r²SCAN gives a RbAgZrTe2S(210) slab [P21/m, monoclinic] an E_surf of 0.32 J/m^2.
PBEsol gives Zr13Nb3N16 [Pm-3m, cubic] a V/N of 11.5 A^3/atom.
HSE06 gives CdZn(NH2)F3 [Cmc21, orthorhombic] a V/N of 12.6 A^3/atom.
r²SCAN gives In2Nb5N6 [P-6m2, hexagonal] a mass density of 7.75 g/cm^3, an energy relative to the most stable decomposition products of 139 meV/atom, an atomization energy per atom of 6.00 eV atom⁻¹ and a density of states at the Fermi energy of 0.32 per eV per atom.
r²SCAN predicts that CsLaIr4Ge2Si2 [P4/mmm] has a magnetic moment per atom of 0.00 Bohr magnetons per atom.
r²SCAN+rVV10 predicts that interstitial hydrogen in InSnTe2 [R-3m, rhombohedral] has a binding energy for single-H insertion of -0.88 eV, a partial atomic volume of a single added H atom of 12.2 Å³ and a H-induced change in net cell magnetic moment (one atom added) of 0.00 μ_B.
r²SCAN predicts that YFe11Si [Pmma, orthorhombic] (remark: the magnetic order is undecided) has a largest atom-resolved magnetic moment of 2.82 μ_B, a magnetisation μ_0M of 1.93 T, an absolute value of the spin polarization at E_F of 53 % and a magnetic energy difference ΔE = E_other − E_FM (lowest-energy other order) of 0.0 meV per magnetic atom.
a search for hops corrected in HSE06 (with a learned potential, which alone relaxed some or all structures) gives Li4Fe3CrO8 [P-4m2, tetragonal] an activation energy for lithium migration by the vacancy mechanism along the most favourable path, calculated with HSE06 of 0.84 eV.
r²SCAN+rVV10 gives Cs2HgSnS4 [P21/c] an E_f of -0.90 eV atom⁻¹.
r²SCAN gives Nb16CuGe4C8Se8 [R3m, rhombohedral] an E_f of -0.73 eV atom⁻¹.
r²SCAN gives CsScS2 [P3121, trigonal] a V/N of 35.0 A^3/atom.
r²SCAN+rVV10 gives CaSe2 [Pa-3, cubic] a mass density of 3.93 g/cm^3 and an atomization energy per atom of 4.00 eV atom⁻¹.
r²SCAN predicts that RbCa2Mo2ReO12 [C2/c] has an E_f of -2.49 eV atom⁻¹.
HSEsol predicts that Ba16Al7TiGeSb7S40 [Cm, monoclinic] has a V/N of 26.3 A^3/atom.
r²SCAN+rVV10 gives Ta32GaSe7 [P4mm] a V/N of 18.2 A^3/atom.
r²SCAN gives Pt5Cd3 [P4/mmm, tetragonal] a magnetic moment per atom of 0.00 Bohr magnetons per atom.